Simulation summary

Formula; Space group; System; Functional; Remark; Result
orthorhombic Fe₂CoPdNi₄; Pmmm; neutral V_Ni (site 1 of 3), 32-atom simulation cell; DFT-PBEsol; -; "average displacement of first-nearest-neighbor atoms away from the defect site -0.018 Å; largest host-atom relaxation distance 0.047 Å"
ordered PtSTe₀.₂₅Se₀.₇₅; -; ultrathin sheet; DFT-PBEsol; doubtful; ionisation energy 6.24 eV
orthorhombic PtPd₂Ni₃Si₃; Amm2; -; DFT-PBE; -; "cell length a 3.508 Å; b 10.63 Å; c 6.188 Å; crystal density 9.616 g/cm³; average distance from each atom to its closest neighbor 2.374 Å; minimum atomic pair distance r_min 2.325 Å"
LuBi2O4Cl; P4/mmm; neutral Bi vacancy, 32-atom cell; DFT-PBE; doubtful; "total spin magnetic moment of the cell 1.889 μB; largest atomic spin magnetic moment 0.229 μB"